Computed values

According to r2SCAN, the (211) surface of Hf4NiIr [I422] has an E_surf of 1.97 J m-2.
According to r2SCAN+rVV10, the (11-21) surface plane of Se2 Te1 Zn3 [#156] has an E_surf of 0.63 J m-2.
At the r2SCAN level, the (100) surface of NdGaO3 [Pnma] shows an E_surf of 1.40 J m-2.
According to r2SCAN, the (100) surface of Ag16Cd8Si7CS32 [Cm] (remark: may be polar) has an E_surf of 0.32 J m-2.
According to r2SCAN+rVV10, the (112) surface of NiCd4In7Sn4As16 [I-4] has an E_surf of 0.78 J m-2.
According to r2SCAN, the (105) surface plane of As2 Cu2 Sr1 [#139] has an E_surf of 0.56 J m-2.
According to r2SCAN, the (100) surface plane of Lu1 O8 Sc1 Ta2 [#3] (remark: perhaps lowered by a distortion) has an E_surf of 1.83 J m-2.
At the r2SCAN level, the (112) surface plane of Ga2 Nb5 Sb1 [#140] shows an E_surf of 2.10 J m-2.